With r²SCAN+rVV10, we obtain for the band of the bend of OH bonded to Si (mixed with the Si-O stretch of OH bonded to Si; motion of the slab's own bonds; one mode per cell) at the reacting site before the step O-H* + SiH2I2 → O-SiH2I* + HI on hydroxylated (101) face of α-cristobalite SiO$_{2}$ with 4.9 OH nm⁻² present as single silanols (1.6 nm² cell) a relative contribution of the named vibration to the band of 61 %.